Simulation summary

With mBJ, we obtain for LuNbO4 (lutetium orthoniobate) (P-4m2, No. 115) (remark: doubtful) an average electron effective mass of 0.90 m_0.
With PBE, we obtain for Li2SbOF5 (P31, No. 144) (biaxially strained by +0.8% in the (0001) plane) an atomic volume of 11.7 Å³ per atom.